Computed values

AlH(CH3)2* on Al-terminated θ-CuAl2(001) with 2.2 hfac/nm², 1.83 nm² cell, hfac: hexafluoroacetylacetonate
functional: rev-vdW-DF2
remark: the layer rearranges into a lower form than its reference; the search may have missed a lower arrangement of the layer
shortest aluminum-aluminum bond from adsorbate to surface: 2.64 Å
nearest-neighbour C_ads–Al_surf distance: 2.22 Å
nearest-neighbour H_ads–Al_surf distance: 1.71 Å
length of the longest Al-C bond within the adsorbed species: 2.07 Å
intramolecular Al–H bond length of the adsorbed species: 1.75 Å